Computed values

| Formula | Symmetry | Case | Theory | Remark | Result |
|---|---|---|---|---|---|
| wurtzite gallium nitride | - | Na at an interstitial site, q = +1, defect density 1×10²⁰ cm⁻³, RTA at 300 K, without phonon-carrier scattering | PBEsol (partly with r²SCAN force constants) + T-matrix and Boltzmann transport | the same calculation in r2SCAN missed its lab check on dopants that give free carriers; the defect's scattering is probably a little low | 50% accumulation frequency of the lattice thermal conductivity 2.1 THz; phonon MFP at 50% thermal conductivity accumulation 950 nm |
| amorphous In-Ga mixed oxide with a molar In-to-Ga ratio of 1:5 | - | O atom (bonded to 2 In and 1 Ga; 2.54 Å from the defect) at an O vacancy (charge +2; the missing O was bonded to 1 In and 2 Ga; nearest metals Ga at 1.7 Å, Ga at 2.3 Å, In at 2.5 Å, Ga at 3.0 Å and Ga at 3.2 Å) | LAK on r²SCAN geometries | such values missed their lab check; a learned potential made the glass | ¹⁷O QCC (C_Q) 4.24 MHz |
| amorphous In-Zn mixed oxide with a molar In-to-Zn ratio of 1:1 | - | O atom (bonded to 2 In and 1 Zn; 3.00 Å from the defect) at interstitial H (charge -1; as H on metal; nearest metals In at 1.8 Å, In at 2.7 Å, Zn at 2.9 Å, In at 2.9 Å and Zn at 3.5 Å) | HSE06 on r²SCAN geometries | such values missed their lab check; a learned potential made the glass; the structure isn't a minimum in HSE06; usually not the lowest form at this charge | ¹⁷O QCC (C_Q) -5.50 MHz |
| reaction TiCl4* → TiCl3* + Cl* on Al-terminated Al3Ti(110) precovered with 7.1 CH3 per nm² | - | 1.4 nm² surface supercell | RPBE//rev-vdW-DF2 | the layer has a lower arrangement that the search missed; the surface itself rearranges; the layer rearranges into a higher form than its reference, and a lower one may exist; the search may have missed a lower arrangement of the layer; the layer is metastable; getting through the layer probably has a higher barrier; only an estimate, as no saddle converged; the reactant is unbound in this method, so this means little | forward barrier Ea,fwd, referenced to the adsorbed reactant 2.47 eV |
| layered hexagonal (held flat) GaN with Zn on 16.7% of the cation sites and Ge on 16.7% of the cation sites | - | stress-free, one quasi-random Ga32Zn8Ge8N48 cell | PBEsol | not checked against measurements | total energy difference with respect to the wurtzite phase 433.5 meV per formula unit |
| Si(110) surface with H termination | - | reaction H* + H* → H2(g) (recombinative desorption) at two top atoms that face each other across a trough (Si-H and Si-H), surface cell area 1.25 nm² | RPBE//r²SCAN+rVV10 | r2SCAN+rVV10 missed its lab check on barriers | E_act 2.29 eV; backward barrier from the adsorbed products 0.23 eV |
| unpassivated GaAs(110) surface | - | etch step *Ga + *AsH2 + HBr(g) → *Ga-Br + AsH3(g) (HBr turning AsH2 into AsH3; once the site has reacted with 2 HBr), 1.35 nm² supercell | r²SCAN+rVV10 | - | Δμz per cell (TS − initial surface, z pointing out of the surface) 0.04 e Å; change in outward dipole moment per cell after the reaction step and removal of any gaseous product, relative to the surface before the step -0.26 e Å |
| Si2H6 on chlorinated monoclinic HfO2(-111) with 2.3 terminal and 6.9 bridging Cl per nm² | - | adsorbed without dissociation, 0.76/nm² | r²SCAN+rVV10 | some Bader basins are ill defined | net charge of the adsorbed species by Bader partitioning 0.01 e |
| wurtzite AlN | P63mc | Os on Al's site, charge -2, spin 3/2, about C3v symmetry, nucleus: Os with 4 N at 2.10 to 2.21 Å, part of the defect and with the most spin | PBEsol on HSE06 geometries | transition-metal guests' couplings missed their lab check; the orbital term is left out, and may be large; the isotropic part lacks core polarization | axial part b of the ¹⁸⁹Os hyperfine interaction (A∥ = a_iso + 2b) 9.46 MHz |
| hydroxylated wurtzite ZnO(0001), with 5.6 bridging OH per nm² | - | reaction OH* + NH3 → NH2* + H2O (surface group's replacement), 1.08 nm² cell | rev-vdW-DF2//r²SCAN+rVV10 | not checked against measurements; the polar slab has an unscreened field; the product isn't quite the equation's | activation energy with respect to the adsorbed reactant 0.38 eV; transition-state energy relative to the separated reactants -0.68 eV; backward barrier from the adsorbed products 0.00 eV; ΔE‡_overall, largest rise from any state to a subsequent one, desorption step included 1.41 eV |
| S-adsorbed NiSi(010) (0.9 atoms/nm² on the bare surface, Pnma setting with b shortest) | - | surface unit cell of 1.13 nm² | r²SCAN+rVV10 | a rebuilt layer, which a real surface needn't reach; the starting surface has a lower form | work function 4.96 eV; Φ(modified) − Φ(unmodified) 0.17 eV |
| first intermediate in the cleavage of the Si–O bond of the SiO2 cluster model SiF3-OSiH3 by H3PO4 in aqueous solution | - | 4 further explicit waters, etchant at 1 mol/L, associative path; at this point: adduct | ωB97M-V/SMD//B3LYP-D4 | - | bond order (Wiberg) of the Si–O linkage to the departing fragment 0.71; IAO charge on the central Si atom 2.01 e; IAO charge q(O) of the leaving atom -1.02 e |
| monolayer SnGeSeTe adopting the SnS structure, with Ge and Se located above Sn and Te | - | energy-minimized from a polar starting model | HSE06 on r²SCAN+rVV10 geometries | not checked against measurements; another form is lower than the polar one | EV − E_vac(top) at 0.80 along Γ→X -4.811 eV; conduction band minimum at Y relative to the top vacuum level -3.653 eV |
| amorphous Ga-Zn mixed oxide with a molar Ga-to-Zn ratio of 2:1 | - | O atom (bonded to 2 Ga and 1 Zn; 3.35 Å from the defect) at interstitial H (charge -1; as a hydroxyl; nearest metals Ga at 2.5 Å, Zn at 2.5 Å, Ga at 2.5 Å, Ga at 2.7 Å and Ga at 2.8 Å) | r2SCAN | such values missed their lab check; a learned potential made the glass; metals trap two of the electrons | ¹⁷O QCC (C_Q) 5.30 MHz; quadrupolar asymmetry 0.75 |
| amorphous InGaZnO4 (cooled at 3 K/ps) | - | In atom (neighbours O at 2.07, 2.15, 2.18, 2.19, 2.22 and 2.24 Å; nearest metal Zn at 3.02 Å; 3.31 Å from the defect) at an O vacancy with one H 4.1 Å away (charge 0; as H on metal; the missing O was bonded to 1 In, 1 Ga and 1 Zn; the metals nearest to the vacant site are In at 2.2 Å, Zn at 2.3 Å, In at 2.5 Å, Zn at 2.5 Å and Zn at 3.2 Å) | LAK on r²SCAN geometries | not checked against measurements; a learned potential made the glass; the structure isn't a minimum in HSE06; it may ionize in a larger cell; the isotropic part lacks core polarization; this form is never the stable one in HSE06 | Fermi contact term for ¹¹⁵In 138 MHz; smallest-magnitude principal value of the ¹¹⁵In hyperfine tensor 135 MHz; principal hyperfine parameter Aii of ¹¹⁵In (second largest in magnitude) 135 MHz; ¹¹⁵In hyperfine interaction along the principal axis of strongest coupling 143 MHz |
| ruthenium (Ru) | Fm-3m, #225 | uniaxial tension along [100] superimposed on a constant hydrostatic pressure of 4 GPa, other stress components relaxed, stress and strain relative to the hydrostatic state | r2SCAN | past the first instability in r2SCAN | [010] lateral strain at a longitudinal tensile strain of 7.5% -2.1 %; [010] lateral strain at a longitudinal tensile strain of 10% -2.6 %; [010] lateral strain at a longitudinal tensile strain of 12.5% -3.1 %; [010] lateral strain at a longitudinal tensile strain of 15% -3.6 %; [010] lateral strain at a longitudinal tensile strain of 17.5% -4.1 %; [010] lateral strain at a longitudinal tensile strain of 20% -4.5 % |
| bare Co(0001) surface | - | ordered monolayer of the phosphonic acid C18H39O3P (R-PO(OH)2 → RPO3H* + ½ H2, R = octadecyl), molecular coverage 3.17 nm⁻², 1 per periodic cell | rev-vdW-DF2 | not checked against measurements | monolayer formation energy per molecule from the uncoated substrate and the vapor (negative values favorable) -3.11 eV; SAM formation energy per area vs the unfunctionalized surface and gas-phase precursor (favorable when negative) -9.9 eV/nm²; work function of the bare surface 5.24 eV |
| bare, unpassivated amorphous Al2O3 | - | reacted InMe3 (split into C2H6In (on O) and CH3 (on Al)), adsorbed at a surface density of 0.90 × 10¹⁴ per cm² | r²SCAN on r²SCAN+rVV10 geometries | one small patch, and a learned potential made the glass; other products may be lower | adsorbate-induced vacuum level shift relative to the adsorbate-free surface -0.58 eV |
| amorphous In-Ga oxide (In:Ga = 1:2) | - | O atom (bonded to 1 In and 2 Ga; 3.73 Å from the defect) at an O vacancy holding two H (charge +2; as one H on metal and a hydroxyl; the missing O was bonded to 3 Ga; nearest metals Ga at 2.0 Å, Ga at 2.1 Å, Ga at 2.3 Å, Ga at 2.8 Å and Ga at 3.1 Å) | LAK on r²SCAN geometries | such values missed their lab check; a learned potential made the glass | ¹⁷O QCC (C_Q) 4.75 MHz |
| bare Al(111) | - | surface Al atom (bonded to 8 Al, and to Co of the adsorbate; 0.2 Å above the adsorbate-free surface's top heavy atom; one of 2 alike) beside the adsorbed product of the step CCTBA → CO* + C11H10Co2O5* (CCTBA dissociates at its Co-C bond), coverage 0.91 per nm² | PBEsol ΔSCF on r²SCAN+rVV10 geometries | its lab check passed, but had no case like this; the product may have lower forms | Al 2p3/2 core-level binding energy (CLBE, Fermi-level reference, aligned to one measured peak) 72.86 eV; Al 2p3/2 binding energy shift relative to the substrate peak 0.22 eV |
| m-zirconia | - | pair made of Ge replacing Zr and Hf replacing Zr, charge +1, spin 1/2, about C1 symmetry, nucleus: O with 3 Zr at 2.15 to 2.27 Å and 1 Hf at 2.26 Å, 2.52 Å from the atom with the most spin | HSE06 | - | oxygen-17 hyperfine interaction tensor eigenvalue closest to zero -1.44 MHz; ¹⁷O principal hyperfine coupling constant (middle by magnitude) -1.52 MHz; ¹⁷O A-tensor eigenvalue of largest magnitude -13.6 MHz; core contribution to the ¹⁷O Fermi contact term 3.08 MHz |
| N2H4(ads) → NH2NH(ads) + H(ads) on Mo(110) at a N(CH3)2 precoverage of 4.5 nm⁻² | - | 1.12 nm² surface supercell | r²SCAN+rVV10//rev-vdW-DF2 | not checked against measurements; the layer rearranges into a higher form than its reference, and a lower one may exist | ΔE of reaction with adsorbates at infinite separation -1.38 eV |
| near-interface P–H complex (P on the Si site) in HfO2/Si(001) | - | d = 0.4 Å into Si, interface 1: upper Si(001)/HfO2 | r2SCAN | one site in one model; includes a wider rearrangement of the stack; not checked against measurements | Eb vs. free H atom (EF at Si midgap, positive if bound) 2.22 eV; binding energy relative to an isolated H atom with the Fermi level at the Si conduction band minimum (positive = bound) 3.07 eV |
| O vacancy near the interface of amorphous HfO2 on monolayer WS2 | - | distance to interface 2 = 6.1 Å, in a-HfO2, Hf coordination number 3 | r²SCAN+rVV10 | one site in one model; shallow levels aren't counted; a nearby site is lower; a lower state of another sort isn't counted; a lower structure may be missing | stable charge state q for all Fermi levels in the gap of the WS2 monolayer 2 e |
| 4H-silicon carbide | P63mc, #186 | pair made of Si on the C site and vanadium replacing Si, 4H polytype, charge -1, spin 1, on the quasi-cubic site of C and the quasi-cubic site of Si, about C3v symmetry, nucleus: Si with 4 C at 1.89 to 1.91 Å, 4.33 Å from the atom with the most spin | HSE06 | - | ∫(ρ↑ − ρ↓) dV over the atom's Voronoi cell 0.003 electrons; p-orbital spin population in the atom's PAW sphere -0.002 electrons; d-orbital spin population in the atom's PAW sphere 0.002 electrons |
| scandium trialuminide (Al3Sc) | Pm-3m, #221 | L1_2 structure, at 4 GPa hydrostatic pressure, uniaxial tension along [100], other stresses relaxed, stress and strain measured from the pressurized state | r2SCAN | not checked against measurements; in r2SCAN an instability sets in before the peak | ideal tensile strength (first maximum of the true stress) 23.3 GPa; critical engineering strain εc at peak tensile stress 30 % |
| (101) surface of α-cristobalite SiO2 with 4.9 Q³ silanols/nm² | - | band of the Si-O stretch of O bonded to Hf and Si (mixed with the symmetric Hf-O stretch of O bonded to Hf and Si; the higher in wavenumber of 2 such; one mode per cell) at the reacting site after the step Hf-O-H* + SiH3(NiPr2) → Hf-O-SiH3* + HNiPr2 (earlier: HfCl4 binds at O-H and loses Cl as HCl, then H2O replaces the grafted group's Cl with OH, releasing HCl (three times)), 1.6 nm² supercell | rev-vdW-DF2 | such values missed their lab check in r2SCAN+rVV10; the product may have lower forms | ω_harm 1039 cm⁻¹ |
| Ru(EtCp)2 adsorbed on Al/Ru-terminated RuAl(110) | - | - | rev-vdW-DF2 | this method missed its lab check | ΔE_ads (negative for stable adsorption) -1.30 eV; formation energy (reference species: Ru(s), CH4(g), H2(g)) 12.82 eV |
| tantalum nitride (TaN) | P-62m, #189 | Mo replacing Ta, most favorable crystallographically distinct site, rich conditions limited only by the pure elements or spontaneous vacancies, no other intermetallics or compounds included | r2SCAN | not checked against measurements; may not be converged with the cell's size | solution energy of Mo under Ta-rich conditions, relative to bulk Mo 1.79 eV; solution energy of Mo under N-rich conditions, relative to bulk Mo -0.90 eV |
| aqueous-phase Si–H hydrolysis by H2O in the SiH(SiH3)F-H cluster model of Si | - | +3 explicit H2O, pure H2O, associative | r²SCAN-D4/SMD//B3LYP-D4 | this method missed its lab check; the change with temperature is unreliable | per-bond log10 TST rate (rate in s⁻¹) in water alone at T = 80 °C 3.7; per-bond log10 TST rate (rate in s⁻¹) in water alone at T = 160 °C 3.9 |
| monoclinic gallium oxide | - | pair made of Mg replacing Ga and N replacing O, charge state +3, 6-fold coordinated Ga site and 3-fold coordinated O site, C1 symmetry | HSE06 at r²SCAN's lattice | - | average N–O bond length over 2 bonds to the defect N 1.334 Å |
| gas-phase protolysis Rh(EtCp)(cod) + HI → Rh(cod)I + EtCpH | - | EtCpH: 1-ethylcyclopentadiene, cod: 1,5-cyclooctadiene | transition-state theory with Eckart tunneling on ωB97M-V//ωB97X-D3(BJ) | this method missed its lab check on rates | log10 of the ratio of reaction rate to collision rate at 100 °C in the high-pressure limit -10.9; log10 of the ratio of reaction rate to collision rate at 200 °C in the high-pressure limit -9.5; log10 of the ratio of reaction rate to collision rate at 300 °C in the high-pressure limit -8.6; log10 of the ratio of reaction rate to collision rate at 400 °C in the high-pressure limit -8.0 |